Calculations on GaAl4AsSb4 (R3m) (biaxially strained by -1.5% in the (0001) plane) with HISS yield an atomic volume of 27 Å^3/atom.